Simulation summary

## cubic Laves phase Rh2Y, (111) surface plane, Rh-terminated, with Y beneath and, on the other side, Y-terminated, with 3 Rh beneath
r2SCAN meta-GGA results
mean surface energy: 1.98 J/m²
mean tensile surface stress averaged over directions: 3.1 N/m

## Ti2TeSe6 (space group C2/m, monoclinic), (40-1) surface plane, Se-terminated, with Ti beneath and, on the other side, Se-terminated, with Te beneath
r2SCAN+rVV10 results
mean surface energy: 0.30 J/m²
mean tensile surface stress averaged over directions: 0.1 N/m

## Sr4As2O (space group I4/mmm, tetragonal), (101) surface plane, SrO-terminated, with Sr beneath and, on the other side, Sr-terminated, with As beneath
r2SCAN+rVV10 results
mean surface energy: 0.77 J/m²
empty surface states below conduction bottom: 0.37 eV
mean tensile surface stress averaged over directions: 0.4 N/m

## Sr5Bi3 (space group P63/mcm), (0001) surface, ending in 2 Sr over Sr3Bi3 and, on the other side, ending in Sr3Bi3 over 2 Sr
r2SCAN+rVV10 results
mean surface energy: 0.61 J/m²
mean tensile surface stress averaged over directions: 0.2 N/m

## SnZr2C MAX phase, (0001) surface plane, Zr-terminated, with C beneath and, on the other side, Sn-terminated, with Zr beneath
r2SCAN meta-GGA results
mean surface energy: 1.94 J/m²
mean tensile surface stress averaged over directions: 2.0 N/m

## VCaO3 (space group C2/m, monoclinic), (11-1) surface plane, CaO-terminated, with O beneath and, on the other side, O-terminated, with V and O beneath
r2SCAN meta-GGA results
mean surface energy: 1.22 J/m²
mean tensile surface stress averaged over directions: -2.7 N/m

## full-Heusler GaVCo2, (111) surface plane, V-terminated, with Co beneath and, on the other side, Co-terminated, with Ga beneath
r2SCAN meta-GGA results
mean surface energy: 2.91 J/m²
mean tensile surface stress averaged over directions: 2.1 N/m

## Bi15YO24 (space group Pm, monoclinic), (112) surface plane, terminated by 4 O, with Bi beneath and, on the other side, YO4-terminated, with Bi7O4 beneath
r2SCAN meta-GGA results
mean surface energy: 0.39 J/m²
mean tensile surface stress averaged over directions: -0.3 N/m

## ZrHoSb (space group I4/mmm, tetragonal), (101) surface plane, terminated by a half layer of Ho, with Zr beneath and, on the other side, terminated by a half layer of Ho, with Sb beneath
r2SCAN+rVV10 results
mean surface energy: 1.66 J/m²
mean tensile surface stress averaged over directions: 1.2 N/m

## Al2Tm (space group Fd-3m, cubic), (100) surface plane, Tm-terminated, with 2 Al beneath and, on the other side, terminated by 2 Al, with Tm beneath
r2SCAN meta-GGA results
mean surface energy: 1.63 J/m²
mean tensile surface stress averaged over directions: 1.5 N/m

## Mg2PdIn (space group P4/mmm), (001) surface, ending in Mg over Pd and, on the other side, ending in In over Mg
r2SCAN meta-GGA results
mean surface energy: 0.75 J/m²
mean tensile surface stress averaged over directions: 0.6 N/m

## PtPdLa2 (space group Amm2, orthorhombic), (011) surface plane, Pt-terminated, with La beneath and, on the other side, Pd-terminated, with La beneath
r2SCAN meta-GGA results
mean surface energy: 1.06 J/m²
mean tensile surface stress averaged over directions: 0.6 N/m